Simulation summary

r²SCAN gives delta-Pu (Fm-3m) a plutonium 6d density of states at the Fermi energy per eV per plutonium atom of 0.40 and a plutonium 5f density of states at the Fermi energy per eV per plutonium atom of 1.79.

r²SCAN gives monoclinic SnNbTa4 (C2/m, monoclinic) a CIE L* of 79, a CIE a* of -1, a colour coordinate b* of 2 and a C* (CIELAB color) of 2.